Task: estimate the r2SCAN+rVV10 result for rhombohedral Na2NbI6 (space group R-3).
Answer: sizes of spin moments (with spin-orbit coupling, Nb) 0.80 μB and net spin moment (with spin-orbit coupling) 1.00 μB per formula unit

Q: What does r2SCAN meta-GGA give for tetragonal Mg5ZrAu4 (space group P4/mmm)?
A: The sizes of spin moments (with spin-orbit coupling, Zr) is 0.51 μB.

Task: estimate the r2SCAN meta-GGA result for tetragonal Mn2RhPt (space group I4/mmm).
Answer: sizes of spin moments (with spin-orbit coupling, Mn) 3.89 μB

Q: What does r2SCAN+rVV10 give for Cs2Hg2MnCl4 (space group I4/mmm)?
A: The sizes of spin moments (with spin-orbit coupling, Mn) is 4.30 μB.

Q: What does r2SCAN meta-GGA give for tetragonal Ca2PdAuN (space group P4/mmm)?
A: The sizes of spin moments (with spin-orbit coupling, Pd) is 0.19 μB and the sizes of spin moments (with spin-orbit coupling, N) is 0.20 μB.

Q: What does r2SCAN meta-GGA give for tetragonal TaNb2Fe (space group I4/mmm)?
A: The sizes of spin moments (with spin-orbit coupling, Ta) is 0.31 μB and the sizes of spin moments (with spin-orbit coupling, Fe) is 1.97 μB.

Q: What does r2SCAN meta-GGA give for orthorhombic MnAu2 (space group Cmcm)?
A: The sizes of spin moments (with spin-orbit coupling, Mn) is 4.24 μB.

Q: What does r2SCAN+U+rVV10 give for rhombohedral TlMn3I8 (space group R-3m)?
A: The sizes of spin moments (with spin-orbit coupling, Mn) is 4.63 μB and the net spin moment (with spin-orbit coupling) is 14.53 μB per formula unit.

Q: What does r2SCAN+U give for RbNaPuF6 (space group P-31c)?
A: The sizes of spin moments (with spin-orbit coupling, Pu) is 3.36 μB and the net spin moment (with spin-orbit coupling) is 3.86 μB per formula unit.

Q: What does r2SCAN meta-GGA give for monoclinic CoRhPt (space group C2/m)?
A: The sizes of spin moments (with spin-orbit coupling, Co) is 2.28 μB, the sizes of spin moments (with spin-orbit coupling, Rh) is 0.86 μB, the sizes of spin moments (with spin-orbit coupling, Pt) is 0.36 μB and the net spin moment (with spin-orbit coupling) is 3.36 μB per formula unit.

Q: What does r2SCAN meta-GGA give for orthorhombic TlCoNpS3 (space group Cmcm)?
A: The sizes of spin moments (with spin-orbit coupling, Co) is 1.92 μB and the sizes of spin moments (with spin-orbit coupling, Np) is 2.89 μB.

Task: estimate the r2SCAN+rVV10 result for Cs3Ag2PuCl9 (space group P-3m1).
Answer: sizes of spin moments (with spin-orbit coupling, Pu) 3.94 μB

Task: estimate the r2SCAN+U result for trigonal BiNiNpO6 (space group P-31c).
Answer: sizes of spin moments (with spin-orbit coupling, Ni) 1.66 μB

Task: estimate the r2SCAN+U result for TlNiSO4 (space group P21/m).
Answer: sizes of spin moments (with spin-orbit coupling, Ni) 1.09 μB

Task: estimate the r2SCAN meta-GGA result for orthorhombic Ca2Rh3Bi4 (space group Fmmm).
Answer: sizes of spin moments (with spin-orbit coupling, Rh) 0.24 μB and net spin moment (with spin-orbit coupling) 0.76 μB per formula unit

Q: What does r2SCAN meta-GGA give for tetragonal PbCmV2O8 (space group I-4m2)?
A: The sizes of spin moments (with spin-orbit coupling, Cm) is 6.09 μB and the net spin moment (with spin-orbit coupling) is 5.89 μB per formula unit.

Q: What does r2SCAN+U give for CuZn2WO6 (space group P21/c)?
A: The sizes of spin moments (with spin-orbit coupling, Cu) is 0.69 μB.

Q: What does r2SCAN meta-GGA give for orthorhombic Pu2F5 (space group Ibam)?
A: The sizes of spin moments (with spin-orbit coupling, Pu) is 4.73 μB.

Q: What does r2SCAN meta-GGA give for cubic HfWMn4 (space group F-43m)?
A: The sizes of spin moments (with spin-orbit coupling, Mn) is 2.99 μB.

Task: estimate the r2SCAN meta-GGA result for Sc6FeSn2 (space group P-62m).
Answer: sizes of spin moments (with spin-orbit coupling, Sc) 0.33 μB, sizes of spin moments (with spin-orbit coupling, Fe) 2.55 μB and net spin moment (with spin-orbit coupling) 1.16 μB per formula unit

Task: estimate the r2SCAN+U result for tetragonal Rb2PbCoO4 (space group I-4).
Answer: sizes of spin moments (with spin-orbit coupling, Co) 2.48 μB and net spin moment (with spin-orbit coupling) 3.00 μB per formula unit

Task: estimate the r2SCAN meta-GGA result for monoclinic CmS2 (space group P21/c).
Answer: sizes of spin moments (with spin-orbit coupling, Cm) 6.53 μB

Q: What does r2SCAN+U give for trigonal KMnNpO6 (space group P312)?
A: The sizes of spin moments (with spin-orbit coupling, Mn) is 2.57 μB and the net spin moment (with spin-orbit coupling) is 2.99 μB per formula unit.

Q: What does r2SCAN meta-GGA give for rhombohedral Cs2BiCu3F12 (space group R-3m)?
A: The sizes of spin moments (with spin-orbit coupling, Cu) is 0.96 μB and the net spin moment (with spin-orbit coupling) is 3.99 μB per formula unit.

Q: What does r2SCAN+U+rVV10 give for FePa6Cl15 (space group I4/mmm)?
A: The sizes of spin moments (with spin-orbit coupling, Fe) is 1.62 μB.

Q: What does r2SCAN+rVV10 give for K3TlU2Se6 (space group C2/m)?
A: The sizes of spin moments (with spin-orbit coupling, U) is 1.82 μB and the net spin moment (with spin-orbit coupling) is 3.76 μB per formula unit.

Task: estimate the r2SCAN meta-GGA result for BaMnCm2S5 (space group I4/mcm).
Answer: sizes of spin moments (with spin-orbit coupling, Mn) 3.98 μB and sizes of spin moments (with spin-orbit coupling, Cm) 6.50 μB

Q: What does r2SCAN meta-GGA give for Ti3Mn2Au (space group P4/mmm)?
A: The sizes of spin moments (with spin-orbit coupling, Mn) is 2.79 μB.

Q: What does r2SCAN+rVV10 give for PuOI (space group P4/nmm)?
A: The sizes of spin moments (with spin-orbit coupling, Pu) is 4.19 μB.

Task: estimate the r2SCAN+rVV10 result for monoclinic Tl3PaPu2S6 (space group C2/m).
Answer: sizes of spin moments (with spin-orbit coupling, Pa) 0.84 μB and sizes of spin moments (with spin-orbit coupling, Pu) 4.74 μB

Task: estimate the r2SCAN+U result for monoclinic Li2Cu2TeO6 (space group C2/m).
Answer: sizes of spin moments (with spin-orbit coupling, Cu) 0.68 μB

Task: estimate the r2SCAN meta-GGA result for tetragonal FePt6Au (space group P4/mmm).
Answer: sizes of spin moments (with spin-orbit coupling, Fe) 3.53 μB and net spin moment (with spin-orbit coupling) 4.99 μB per formula unit